When the orthorhombic Bi₂GeO₅ (100)/orthorhombic Ge₂ON₂ (110) interface is calculated with r²SCAN+rVV10 with HSE06 band edges, the valence band offset Ev(Bi₂GeO₅) − Ev(Ge₂ON₂) is 0.0831 eV and the conduction band offset Ec(Bi₂GeO₅) − Ec(Ge₂ON₂) is -0.843 eV.
When the Ge (111)/ReSi interface is calculated with r²SCAN with HSE06 band edges, the Schottky barrier height for electrons is 0.631 eV and the Schottky barrier height for holes is 0.0218 eV.